First-principles data

crystal, space group, theory, theoretical Kane energy of the transition across the least direct gap [eV]
Ba2 S6 Th1, P4_2/nmc, r2SCAN+rVV10, 0.00